formula	space group	method	result
Ba2AgP	R-3m	hybrid DFT (HSE06)	elastic stiffness c13 12.85 GPa; elastic stiffness c33 28.24 GPa; elastic stiffness c44 12.28 GPa; Hill-averaged Poisson ratio 0.258; longitudinal sound velocity v_l (polycrystalline) 2.899 km s⁻¹; isotropic aggregate V_S 1.656 km s⁻¹
ordered Mg0.4Cd0.6S0.8Se0.2	R3m	DFT (PBEsol)	elastic stiffness c13 39.92 GPa; elastic stiffness c33 90.24 GPa; elastic stiffness c44 14.48 GPa; Hill-averaged Poisson ratio 0.365; longitudinal sound velocity v_l (polycrystalline) 4.456 km s⁻¹; isotropic aggregate V_S 2.057 km s⁻¹
ordered Cs0.5Na0.5LiSe	P4mm	DFT (PBEsol)	elastic stiffness c13 13.64 GPa; elastic stiffness c33 30.16 GPa; elastic stiffness c44 4.14 GPa; Hill-averaged Poisson ratio 0.306; longitudinal sound velocity v_l (polycrystalline) 3.073 km s⁻¹; isotropic aggregate V_S 1.626 km s⁻¹
In4GaP5	R3m	DFT (PBEsol)	elastic stiffness c13 39.12 GPa; elastic stiffness c33 133.8 GPa; elastic stiffness c44 30.47 GPa; Hill-averaged Poisson ratio 0.285; estimated Vickers hardness (empirical correlation) 5.216 GPa; longitudinal sound velocity v_l (polycrystalline) 4.966 km s⁻¹